Crystal & System & Theory & min. V–O bond length (ligand O) [angstrom] & Longest vanadium–oxygen bond length to the ligand [angstrom] & V–oxo bond length [angstrom] & Shortest V–OH2 bond length [angstrom] & Greatest vanadium–oxygen bond length to an aqua ligand [angstrom] \\
\hline
aqueous [VO(H$_{3}$SiO$_{4}$)$_{2}$(H$_{2}$O)$_{3}$]⁺ ion & distorted octahedral, singlet, ligand bound by 2 O, protonated at O ×6; ligand, in any protonation state: silicate & B3LYP-D4/C-PCM with no outer waters & 1.776 & 1.786 & 1.570 & 2.083 & 2.313 \\